Computed values

DFT (r2SCAN) run on amorphous InGaZnO4 (a-InGaZnO4), O atom (bonded to 1 Ga and 3 Zn; 3.10 Å from the defect) at interstitial H (charge +1; as a hydroxyl; nearest metals Zn at 2.5 Å, Zn at 2.5 Å, In at 2.6 Å, Zn at 2.7 Å and Ga at 3.1 Å) (remark: not checked against measurements; a learned potential made the glass; includes a lasting rearrangement of the glass; without the cell's charged background, about 0.2 eV higher per unit of positive charge; with the core hole its sign may differ) finished: initial-state O 1s core-level binding energy shift relative to the O average in the defect-free film = 0.78 eV, O 1s binding energy shift without final-state effects, relative to the same atom in the absence of the defect = 0.07 eV